Calculated properties

| crystal | symmetry | system | method | remark | result |
|---|---|---|---|---|---|
| A15 V3Co | - | +3% uniaxial strain along [110] | MEAM (force field) | - | cell volume per atom 13.1 Å³ per atom |
| YPdAl5 | P4/mmm | +1% uniaxial strain along [100] | DFT (r2SCAN) | - | electronic DOS in a window of about ±0.2 eV centered on the Fermi energy 0.288 states/eV per atom; elastic strain energy 1.030 meV per atom; uniaxial stress σ (positive in tension) 1.805 GPa |
| TiMnTe4 | P-3m1 | - | PBEsol+DMFT | - | computed band-gap energy 0.00 eV |
| La4SeS4 | C2/m | - | PET-MAD-S 1.6 (machine-learned potential) | - | formation enthalpy -2.42 eV atom⁻¹ |
| SrCu2O2 | I4_1/amd | +2.25% uniaxial strain along [110] | DFT (r2SCAN) | - | directionally averaged hole effective mass (harmonic mean) 0.808 m_0; elastic strain energy 1.248 meV per atom; uniaxial stress σ (positive in tension) 1.276 GPa |
| ErPdAs | F-43m | on the lattice of ErPdSb | hybrid DFT (HSE06) | - | computed band-gap energy 0.00 eV |
| La2VNiO6 | R-3 | - | rMS-RPBEl | not the ground state | largest atomic spin magnetic moment 1.596 Bohr magnetons |
| TaPt3 | I4/mmm | - | DFT-PBEsol | - | minimum optical phonon frequency ω_min at the Γ point (imaginary modes negative) 76.39 cm⁻¹ |